{"compound": "NbRu2Al", "space_group": "Fm-3m", "system": "Ti substituting for Al, 1 in 8", "method": "r2SCAN", "substitution energy [eV]": 0.79}
{"compound": "Sc5RhAg4", "space_group": "P4/mmm, no. 123", "system": "(101)-oriented surface, 9.7 Å slab", "method": "PBEsol", "density of states within about 0.2 eV of the Fermi level [states/eV per atom]": 1.009}
{"compound": "Zr3GeN2", "space_group": "P6_3/mmc, no. 194", "system": "substitutional Hf on the Zr site (3-fold site), site fraction 1/18", "method": "HSE12s", "density of states within about 0.4 eV of the Fermi level [states/eV per atom]": 0.289}
{"compound": "Sr2GaSiN", "space_group": "P2_1/m, no. 11", "method": "r2SCAN", "mean distance from Si to its 2 nearest neighbours [Å]": 2.413}
{"compound": "TaNb7", "space_group": "I4/mmm, no. 139", "system": "(100)-oriented surface, 4.6 Å slab", "method": "r²SCAN+SOC", "remark": "doubtful: it includes the strain energy of another functional's geometry", "surface energy [J/m2]": 2.29}
{"compound": "In3SbSe2", "space_group": "I4/mmm, no. 139", "system": "neutral Se-on-Sb antisite, supercell of 30 atoms", "method": "MS-PBEl", "density of states within about 0.4 eV of the Fermi level [states/eV per atom]": 0.314}
{"compound": "copper(II) selenate (CuSeO4)", "space_group": "C2/c, no. 15", "system": "neutral Se vacancy, supercell of 36 atoms", "method": "r2SCAN", "mean outward shift of the defect site's first shell of neighbours [Å]": -0.796, "largest shift of a host atom [Å]": 1.760}
{"compound": "KSrSb", "space_group": "P6_3/mmc, no. 194", "system": "(10-10)-oriented surface, 10.0 Å slab", "method": "PET-OMat-S (machine-learned potential)", "surface energy [J/m2]": 0.74}
{"compound": "Yb4H4BrCl3", "space_group": "I4mm, no. 107", "method": "HSE06", "shear modulus (Hill average) [GPa]": 13.93, "Young's modulus (Hill average) [GPa]": 33.02, "energy of mixing from YbHCl and YbHBr in the P4/nmm structure [meV/atom]": 6.462, "Poisson's ratio (Hill average)": 0.186, "longitudinal speed of sound in a polycrystal [km/s]": 2.354, "transverse speed of sound in a polycrystal [km/s]": 1.462}
{"compound": "Ti4NbAl5", "space_group": "Cm", "system": "Pb substituting for Al (next to 6 Al, 2 Nb and 4 Ti), 1 in 15", "method": "r2SCAN", "substitution energy [eV]": 1.48}
{"compound": "ThAu2Si2", "space_group": "I4/mmm, no. 139", "system": "(100)-oriented surface, 4.3 Å slab", "method": "PBEsol", "density of states within about 0.2 eV of the Fermi level [states/eV per atom]": 0.527}
{"compound": "Sr2SbSnP", "space_group": "P2_1/m, no. 11", "method": "PBEsol", "computed smallest direct gap [eV]": 0.784}
{"compound": "Hf2Ni3Cu4", "space_group": "C2/m, no. 12", "system": "substitutional Mn on the Hf site, site fraction 1/8", "method": "r²SCAN+rVV10", "density of states within about 0.4 eV of the Fermi level [states/eV per atom]": 0.516, "spin polarisation near the Fermi level [%]": 0.40, "net spin moment of the cell [μB]": 4.285, "largest spin moment on one atom [μB]": 4.165}
{"compound": "RuRh2Pt6", "space_group": "C2/m, no. 12", "system": "(001)-oriented surface, 7.8 Å slab", "method": "PBEsol", "surface energy [J/m2]": 2.67}
{"compound": "Pt2B", "space_group": "Pnnm", "system": "(010) surface, 5.6 Å film", "method": "r2SCAN", "surface energy [J/m2]": 2.05}
{"compound": "RhPt", "space_group": "R-3m", "system": "(10-11) surface, 7.0 Å film", "method": "r²SCAN+SOC", "density of states within about 0.2 eV of the Fermi level [states/eV per atom]": 1.599}